Formula & Space group & Functional & Magnetic moment [μB per atom] \\
\hline
Rh$_3$SnH & Pm$\bar{3}$m & DFT (r2SCAN) & 0.00 \\
ScC & C2/m & DFT (r2SCAN) & 0.00 \\